Computed values

PET-OMAD-S (machine-learned potential) gives TaTe2 (R3m) (remark: doubtful: it includes the strain energy of another functional's geometry) an energy of formation of -0.35 eV per atom. HSE06 hybrid DFT predicts that PtFeO2 (11-20) (R-3m) (film 8.3 angstroms in thickness) has a work function of 4.20 eV. r2SCAN meta-GGA gives Zr2NbIn (110) (P4/mmm) (film 7.5 angstroms in thickness) a theoretical band gap of 0.00 eV. HSE06 hybrid DFT predicts that La6SbBi2As3 (C2) has a theoretical band gap of 0.00 eV.